FeMnNi₅Pd (space group Amm2, No. 38) by MACE-MPA-0 (machine-learned potential) -> lowest optical phonon at the zone centre (negative if imaginary) 131.9 cm⁻¹